[rMS-RPBEl] YNiAu (001) surface (space group P21/c, #14), thickness t = 13.7 Å: electron work function = 3.63 eV
[r²SCAN] Ta2MoO6 (space group C2/m, #12): unit cell dimension a = 5.189 Å, lattice constant b = 8.986 Å, cell length c = 4.542 Å, density ρ = 8.686 g/cc, mean nearest-neighbour (NN) spacing = 2.030 Å, average nearest-neighbor distance around Mo (CN = 6) = 2.144 Å
[HSE] Rb3K2CuP2 (space group R-3m, #166): mean atomic volume = 31.3 Å3/atom
[r²SCAN+rVV10] Ag2SnSSe2 (010) surface (space group Cmc21, #36), thickness t = 7.2 Å: valence band maximum below the vacuum level = 5.60 eV
[HISS] V3W5 (110) surface (space group P4/mmm, #123), thickness t = 10.9 Å: electron work function = 5.11 eV
[BEEF-vdW] Ta4W5 (space group I4/mmm, #139): calculated band gap Eg = 0.00 eV
[GGA-PBEsol] EuAl2Ge2 (11-20) surface (space group P-3m1, #164), thickness t = 4.2 Å (remark: doubtful): near-Fermi-level density of states (DOS, window half-width ≈ 0.2 eV) = 1.093 states/eV per atom
[r²SCAN] AuSnSb (space group P213, #198): near-Fermi-level density of states (DOS, window half-width ≈ 0.4 eV) = 0.338 states/eV per atom
[HSE] WPt5Cu4 (101) surface (space group P4/mmm, #123), thickness t = 10.9 Å: calculated band gap Eg = 0.00 eV
[r²SCAN+rVV10] Cu2CoBr4 (101) surface (space group I-42m, #121), thickness t = 4.9 Å: valence band maximum below the vacuum level = 5.64 eV
[PET-OMat-S (machine-learned potential)] FeRhPd (space group P4/nmm, #129): formation energy = -0.05 eV/atom
[HSE06+D3(BJ)] ordered GaTe0.375Se0.625 (space group Pm, #6), neutral antisite selenium on the tellurium sublattice (site 2 of 3), 32-atom supercell, referenced to the pure elements (remark: doubtful: it includes the strain energy of another functional's geometry): defect formation energy = -0.60 eV